Simulation summary

[PBEsol] Fe3Sb2Ti2 [R3m]: Debye characteristic temperature from elastic data = 473.1 K
[HSE06] Pb2SrTe3 [C2/m]: average volume per atom = 35.8 Å3/atom
[rev-vdW-DF2] MoS2Se2W [P2/m]: strong optical absorption onset E_onset at 10 μm⁻¹ = 1.833 eV, reflectance at 589 nm = 45.09 %, refractive index at 589 nm = 4.953, k (589 nm) = 0.800, refractive index at 193 nm = 1.606, k (193 nm) = 2.281
[MACE-MPA-0 (machine-learned potential)] Sc5SnBi4 [I4/m]: ΔEf = -0.62 eV per atom
[r2SCAN] AsO6SbSr2 [C2/m] (remark: doubtful): hole effective mass (harmonic mean over directions) = 0.765 m_0
[PBEsol] O8Si2TiZr [I-4] (remark: doubtful: it relaxed to a cell whose proportions differ from the given one's by over 8%): hole effective mass (harmonic mean over directions) = 1.417 m_0, enthalpy of mixing ΔH_mix from the I41/a end members ZrSiO4 and TiSiO4 = 17.32 meV per atom
[MACE-MPA-0 (machine-learned potential)] AlCuSe2 (11-20) [R3m], 5.9 Å film: surface energy σ = 0.28 J/m2
[r²SCAN+rVV10] SSeZn2 [Cm], neutral vacancy on the Se sublattice (site 2 of 4), 32-atom cell, from the pure elements (remark: doubtful: it includes the strain energy of another functional's geometry): defect formation energy = 4.00 eV
[HSE06] BGaP2 [P-4m2], neutral interstitial H atom, 32-atom cell: calculated largest eigenvalue gap in the neighborhood of the Fermi level = 0.857 eV, calculated occupied-unoccupied gap = 0.857 eV, total spin moment per cell = 0.999 Bohr magnetons, largest local magnetic moment (spin contribution) = 0.293 Bohr magnetons
[r²SCAN-L] GeTaTi [I4/mmm], Ta-site Zr, 1 in 10 (remark: doubtful: it includes the strain energy of another functional's geometry): substitution energy E_sub = 0.23 eV
[optPBE-vdW] As4CoP4Rh3 [P1] (remark: doubtful: it includes the strain energy of another functional's geometry): enthalpy of mixing ΔH_mix from the P21/c end members RhAsP and CoAsP = 12.40 meV per atom
[HSE06] Ir2La2P3Pt2 [I-4m2]: mean density of states in a window of roughly ±0.4 eV centred on EF = 0.257 states/eV per atom
[SCAN0] BiLaSe4Tl2 [P2/m]: calculated largest eigenvalue gap in the neighborhood of the Fermi level = 1.680 eV, calculated occupied-unoccupied gap = 1.680 eV
[PBEsol] Ag2BrCl (110) [I-42d], 10.6 Å film: electron affinity = 4.96 eV
[r2SCAN] CuAg3In4Te8 [Cm]: average distance from Ag to its 4 nearest neighbors = 2.785 Å, average distance from Cu to its 4 nearest neighbors = 2.596 Å
[rVV10] HfSe2TaTe2 [C2/m], two-dimensional structure, 1 layer: cleaving energy = 0.44 J/m2
[HSE06] HKO3Se (110) [P-1], 10.0 Å film: slab thickness between the outermost nuclei = 9.479 Å, minimum atomic pair distance r_min = 0.990 Å
[r2SCAN] Sr3CaAg4 [P4/mmm], Pb substituting for Ag, 1 in 16: mean density of states in a window of roughly ±0.4 eV centred on EF = 0.628 states/eV per atom
[PBEsol] Co2PtTi [P4_2/mmc], neutral Pt on the Ti site, 32-atom cell: mean density of states in a window of roughly ±0.4 eV centred on EF = 0.976 states/eV per atom, spin polarization near the Fermi level = -40.30 %, total spin moment per cell = 16.28 Bohr magnetons, largest local magnetic moment (spin contribution) = 1.221 Bohr magnetons
[MS-PBEl] beta′-Mg9Si5, Mg-site Ni (11-fold site), 1 in 18: mean density of states in a window of roughly ±0.4 eV centred on EF = 0.239 states/eV per atom
[r2SCAN] Ga2Mg3N8Si3 [P-4], neutral vacancy on the Mg sublattice (site 2 of 2), 32-atom cell: total spin moment per cell = 2 Bohr magnetons, largest local magnetic moment (spin contribution) = 0.361 Bohr magnetons
[r²SCAN+rVV10] MgMn2O8 [P-3m1], two-dimensional structure, 2 layers: ionization energy = 8.73 eV
[r2SCAN] AlBaGa (11-20) [P-6m2], 17.7 Å film: mean nearest-neighbor separation = 2.872 Å, slab thickness between the outermost nuclei = 15.89 Å, minimum atomic pair distance r_min = 2.460 Å
[r2SCAN] Bi12O20Sn [I23], O-site P (3-fold site), 1 in 20: substitution energy E_sub = 4.46 eV
[r2SCAN] Al3Ga2RuSc3 [P31m], neutral native Ru interstitial, 27-atom cell: mean density of states in a window of roughly ±0.4 eV centred on EF = 0.447 states/eV per atom
[rVV10] WMo2S4Te2 [Cm]: calculated lowest direct bandgap = 1.220 eV
[LDA] ZrSSe [Pmn21], sheet, 2 layers: hole effective mass (harmonic mean over directions) = 0.179 m_0
[PET-OMAD-S (machine-learned potential)] Ir2Rh [P-3m1]: average volume per atom = 13.9 Å3/atom
[r2SCAN] Hg2Se4TeZn3 (010) [Imm2], 6.3 Å film: mean nearest-neighbor separation = 2.513 Å, slab thickness between the outermost nuclei = 4.723 Å, minimum atomic pair distance r_min = 2.421 Å
[PBEsol] Mo4TaW2 [I4mm]: calculated VBM–CBM gap = 0.00 eV
[HISS+SOC] AgBaZn2 (11-20) [R-3m], 9.0 Å film: calculated VBM–CBM gap = 0.00 eV
[HSE06] GaInN3Sc [Cc]: average distance from In to its 4 nearest neighbors = 2.155 Å, average distance from Sc to its 4 nearest neighbors = 2.092 Å